DFT results

Crystal & Case & Method & Enthalpy of mixing from the two-dimensional end members WMoS$_3$Te and WMoSe$_3$Te of the same structure type [meV per atom] \\
\hline
WMoSe$_2$STe & 2D form & GGA-PBE & 7.141 \\